We ran B3PW91 on tetragonal Cs2CaCl2I2 (I4/mmm, tetragonal) and found that its computed smallest valence-to-conduction band gap at the same k-point is 5.818 eV.
We ran r2SCAN on monoclinic ordered FrTlI1.5Br0.5 (Pm, monoclinic) and found that its density ρ is 5.432 g cm⁻³, its average nearest-neighbor distance ⟨dNN⟩ is 3.562 Å, its unit-cell parameter a is 9.011 Å, its unit cell dimension b is 5.204 Å, its lattice constant c is 9.086 Å and its β (conventional cell) is 109.3 degrees.
We ran HSE06+D3(BJ) on Sn2PtS4Se2 (C2/m) and found that its computed energy band gap is 1.15 eV.
When In2AlBAs4 (Amm2) is calculated with HSE06, the V/N is 22.9 A^3/atom.
We ran HSE06 on orthorhombic ZrPdZn2 (Imm2, orthorhombic) and found that its V/N is 16.3 A^3/atom.
We ran r2SCAN+SOC on tetragonal MgLa2InN (P4/mmm, tetragonal) and found that its near-Fermi-level density of states (DOS, window half-width ≈ 0.2 eV) is 0.269 states/eV per atom.
When K4OI2 (I4/mmm) is calculated with PBEsol, the lowest optical-branch frequency at the BZ center (negative for an imaginary mode) is 41.21 cm^-1, the average electronic part of the relative permittivity is 3.059 and the n_avg (long-wavelength limit, mean over directions) is 1.749.
When CoAl7 (Fm-3m) is calculated with SOGGA, the computed energy band gap is 0.00 eV.
We ran PBEsol on monoclinic ordered CdSiP0.5Sb0.5As (C2, monoclinic) ([010] axis strained by +2%, remaining dimensions unchanged) (remark: without LO-TO splitting) and found that its top zone-centre optical mode is 435 cm^-1.
We ran PBEsol on tetragonal ordered SrScIn0.75Ga0.25 (I4mm, tetragonal) (-2% [110] uniaxial strain) and found that its V/N is 30.0 A^3/atom.
We ran PET-OMat-S (machine-learned potential) on rhombohedral Co3PtGeSi3 (R3, rhombohedral) and found that its K0 is 191 GPa.
We ran HSE12s on Ni3PtAl4 (Pmmm) (on the lattice of Ru3PtAl4) and found that its near-Fermi-level density of states (DOS, window half-width ≈ 0.2 eV) is 0.266 states/eV per atom.
We ran LDA on orthorhombic NaIn2I3 (Immm, orthorhombic) (biaxially strained by -4.5% in the (010) plane) (remark: doubtful) and found that its average electronic part of the relative permittivity is 8.095 and its n_avg (long-wavelength limit, mean over directions) is 2.845.
We ran r2SCAN on rhombohedral YInS3 (R3c, rhombohedral) and found that its effective mass of electrons is 0.50 mₑ.
When monoclinic Al4NP2As (Pm, monoclinic) (in the unit cell of Ga4NP2As) is calculated with r2SCAN, the computed energy band gap is 0.23 eV.
We ran HSE06 on rhombohedral InGa2BP4 (R3m, rhombohedral) (+1% biaxial strain parallel to (0001), zero out-of-plane strain) and found that its computed smallest valence-to-conduction band gap at the same k-point is 0.825 eV, its strain energy is 2.455 meV/atom and its average in-plane normal stress (+ tensile, − compressive) is 1.987 GPa.
When rhombohedral Lu2NO (R-3m, rhombohedral) is calculated with HSE06, the computed energy band gap is 0.00 eV.
We ran LDA on monoclinic Cs5H3F2 (C2/m, monoclinic) and found that its computed energy band gap is 2.56 eV.
When monoclinic K2Na2SiO4 (C2/m, monoclinic) is calculated with HSE06, the computed energy band gap is 1.95 eV.
We ran MACE-MPA-0 (machine-learned potential) on Ni3In2Sb (P6/mmm) and found that its modulus of rigidity (Hill average) is 43.83 GPa, its VRH Young's modulus is 115.0 GPa, its C11 is 163.6 GPa, its C12 is 80.20 GPa, its C13 is 60.72 GPa and its C33 is 189.8 GPa.
We ran PBEsol on monoclinic ordered In0.625Al0.375Sb (Cm, monoclinic) (remark: doubtful: the gap is so narrow that the bands may be inverted) and found that its effective mass of electrons is 0.02 mₑ.
When tetragonal ordered Hf0.75Zr0.25O2 (P-4m2, tetragonal) is calculated with TM, the V/N is 11.1 A^3/atom.
When trigonal NaHf2N3 (P-3m1, trigonal) is calculated with PET-OMat-S (machine-learned potential), the heat of formation is -1.53 eV/atom.
When orthorhombic HfNb2TaC4 (Pmmm, orthorhombic) is calculated with PBEsol, the near-Fermi-level density of states (DOS, window half-width ≈ 0.2 eV) is 0.349 states/eV per atom, the modulus of rigidity (Hill average) is 216.4 GPa, the VRH Young's modulus is 526.0 GPa, the Hill-averaged Poisson ratio is 0.215, the longitudinal wave velocity of the polycrystalline aggregate is 7.386 km/s and the polycrystalline transverse sound velocity is 4.448 km/s.